Crystal  Symmetry  System  Method  Strain energy E_s [meV atom⁻¹]  Longitudinal stress in uniaxial tension (+) or compression (−) [GPa]
Ga5AlP4As2  P3m1, no. 156  uniaxial strain ∥ [11-20]: +2%  DFT (PBEsol)  2.980  2.217